Si(111) with every top Si atom bearing a single H, etch step (*Si)3SiH + Cl2(g) → (*Si)3SiCl + HCl(g) (Cl2 replacing H), 1.15 nm² cell by RPBE//r2SCAN+rVV10 (remark: not checked against measurements) => reactant adsorption energy before reaction (negative means binding) 0.15 eV, overall reaction energy, separated reactants to separated products -2.46 eV, ΔE_rxn (separated reactants → adsorbed products, before desorption) -2.41 eV, desorption energy (E_des) of the gas-phase product -0.05 eV